Computed values

amorphous In2O3 (a-In2O3), In atom (bonded to 6 O; 3.38 Å from the defect) at interstitial H (charge -1; as a hydroxyl; nearest metals In at 2.3 Å, In at 2.6 Å, In at 2.7 Å, In at 2.9 Å and In at 3.0 Å) / DFT (r2SCAN) (remark: such values missed their lab check, which had only other elements; a learned potential made the glass; metals trap two of the electrons, and in HSE06 such forms are almost never as stable as charge +1; includes a lasting rearrangement of the glass) / C_Q(¹¹⁵In): 148 MHz / quadrupolar asymmetry parameter ηQ: 0.84